DFT results

[r2SCAN+rVV10] amorphous SiO2 with 4.1 OH/nm², band of the O-H stretch of hydrogen-bonded OH bonded to Si (one mode per cell) at the reacting site after the step O-H* + HfCl4 → O-HfCl3* + HCl, A_cell = 1.5 nm² (remark: such values missed their lab check in r2SCAN+rVV10; one small patch, and a learned potential made the glass; the product may have lower forms; rough for a hydrogen-bonded group): anharmonicity-corrected wavenumber (Morse model) = 3294 1/cm
[r2SCAN+rVV10] β-Si3N4(0001) with 6.0 NH2 and 6.0 NH per nm², band of the antisymmetric N-H stretch of weakly hydrogen-bonded NH2 bonded to Si (3 modes per cell) at the reacting site before the step N-H* + HfCp(NMe2)3 → N-Hf(C5H5)(NMe2)2* + HNMe2, 1.5 nm² cell (remark: such values missed their lab check in r2SCAN+rVV10; rough for a hydrogen-bonded group): anharmonicity-corrected wavenumber (Morse model) = 3441 1/cm